Simulation summary

r2SCAN+U run on Ba7SrCr8F40 (P1) finished: bulk modulus = 48 GPa
DFT-r2SCAN run on WSiO5 (Cc) finished: bulk modulus = 67 GPa